Simulation summary

crystal  symmetry  system  functional  direction-averaged in-plane stress σip (positive for tension) [GPa]
orthorhombic Ag2 Au1 Cu5 In6 Sn2  Fmm2, #42  (010)-plane biaxial strain: +1.2%  r2SCAN meta-GGA  1.145